r2SCAN meta-GGA run on TiNiSi₃ (space group Cmmm) finished: energy of formation = -0.42 eV per atom
MACE-MPA-0 (machine-learned potential) run on Ni2B (space group P63/mmc) finished: energy of formation = -0.11 eV per atom [experiment: Ni2B (tetragonal, I4/mcm): formation enthalpy = -63.8 kJ/mol (298 K)]
r2SCAN+rVV10 run on Sr2Ti2P2OF2 (space group I4/mmm) finished: energy of formation = -2.68 eV per atom
DFT-LDA run on BiInSe₃ (space group R3m) finished: energy of formation = -0.48 eV per atom
HSE06 hybrid DFT run on Cd3Zn2S3Te2 (space group I-4m2) (remark: doubtful: it includes the strain energy of another functional's geometry) finished: energy of formation = -0.67 eV per atom
PET-MAD-S 1.6 (machine-learned potential) run on Nb4AlC2 (space group R-3m) finished: energy of formation = -0.59 eV per atom
SCAN+rVV10 run on ZrPt₃SSe₇ (space group Cm) (remark: doubtful: it includes the strain energy of another functional's geometry) finished: energy of formation = -0.73 eV per atom
rSCAN run on Al₅PAs₂Sb₂ (space group I-4m2) finished: energy of formation = -0.47 eV per atom
r2SCAN meta-GGA run on Hf₄InC₂Sb (space group P-6m2) finished: energy of formation = -0.86 eV per atom
rMS-RPBEl run on Au4In2Sn (space group R-3m) (remark: doubtful: it includes the strain energy of another functional's geometry) finished: energy of formation = -0.12 eV per atom
DFT (PBEsol) run on Rh₄Co₆NiRu (space group P-1) finished: energy of formation = 0.09 eV per atom
TM run on CrRh₃ (space group Pmmn) (remark: doubtful: it includes the strain energy of another functional's geometry) finished: energy of formation = -0.07 eV per atom
WC run on TiWAl₆ (space group C2/m) (remark: doubtful: it includes the strain energy of another functional's geometry) finished: energy of formation = -0.29 eV per atom
DFT (PBEsol) run on Ag₇Ge (space group Fm-3m) finished: energy of formation = 0.03 eV per atom
HSE06 hybrid DFT run on In₆Al₂O (space group Fm-3m) (remark: doubtful: it includes the strain energy of another functional's geometry) finished: energy of formation = 0.01 eV per atom
PET-OMat-S (machine-learned potential) run on Mg₂CuAlTe₄ (space group I-42m) finished: energy of formation = -0.59 eV per atom
SCAN run on WPt₂Se₄STe (space group Cm) (remark: doubtful: it includes the strain energy of another functional's geometry) finished: energy of formation = -0.28 eV per atom
DFT-LDA run on Sr₂Rh₄CuSb₃ (space group P-4m2) (remark: doubtful: it includes the strain energy of another functional's geometry) finished: energy of formation = -0.58 eV per atom
DFT (PBEsol) run on FrK₂Ag₃Sb₂ (space group R-3m) finished: energy of formation = -0.32 eV per atom
RPA@r2SCAN run on Nb₃B₂ (space group P4/mbm) finished: energy of formation = -0.70 eV per atom
r2SCAN+D3(BJ)+SOC run on FrKNaAs (space group P-3m1) (remark: doubtful: it relaxed to a cell whose proportions differ from the given one's by over 8%) finished: energy of formation = -0.49 eV per atom
r2SCAN meta-GGA run on dicobalt boride (space group I4/mcm) finished: energy of formation = -0.21 eV per atom
PET-MAD-S 1.6 (machine-learned potential) run on Pt3MoSe6Te2 (space group Pmm2) (remark: doubtful: it includes the strain energy of another functional's geometry) finished: energy of formation = -0.13 eV per atom
rVV10 run on InBi₃STe₅ (space group Cm) finished: energy of formation = -0.26 eV per atom
MACE-MPA-0 (machine-learned potential) run on AgRbSn₂O₃ (space group R-3m) finished: energy of formation = -1.09 eV per atom
DFT (PBEsol) run on Ca₂NiCu₃Ga₄ (space group P-4m2) finished: energy of formation = -0.35 eV per atom
rVV10 run on CBr2Te4 (space group Pna21) finished: energy of formation = 0.10 eV per atom
r2SCAN+D3(BJ) run on VSnSe₃Te (space group Cm) finished: energy of formation = -0.49 eV per atom
HSE06 hybrid DFT run on Li3CrH6 (space group C2/m) (remark: doubtful: it includes the strain energy of another functional's geometry) finished: energy of formation = -0.30 eV per atom
DFT (PBEsol) run on CdAlBr₅ (space group Immm) finished: energy of formation = -0.93 eV per atom
DFT-LDA run on Hf2Ga2C (space group R-3m) finished: energy of formation = -0.60 eV per atom
DFT (PBEsol) run on Ag₂CaI₄ (space group C2/m) finished: energy of formation = -0.95 eV per atom